First-principles data

When Ti4Fe2Ir4Pd2Zn3Ga (Fmm2) is calculated with r²SCAN, the mean distance from Ga to its 14 nearest neighbours is 2.786 Å.
When Mn₂IrRh₂PtAlGa (I2₁2₁2₁, #24) is calculated with GGA-PBEsol, the mean distance from Ga to its 14 nearest neighbours is 2.781 Å.
We ran GGA-PBEsol on Fe₈Ni₂In₃Ga (Pm, #6) and found that its mean distance from Ga to its 14 nearest neighbours is 2.731 Å and its mean distance from In to its 14 nearest neighbours is 2.786 Å.
We ran r²SCAN on Ru₃Pd₃Al₂Ga₄ (C2/m, #12) and found that its mean distance from Ga to its 14 nearest neighbours is 2.796 Å and its mean distance from Al to its 14 nearest neighbours is 2.790 Å.
We ran r²SCAN on Ti₂FeIr₂PdZnGa (I2₁2₁2₁, #24) and found that its mean distance from Ga to its 14 nearest neighbours is 2.801 Å.
When Mn₄Ir₂Rh₄Pt₂Al₃Ga (Fmm2, #42) is calculated with GGA-PBEsol, the mean distance from Ga to its 14 nearest neighbours is 2.781 Å.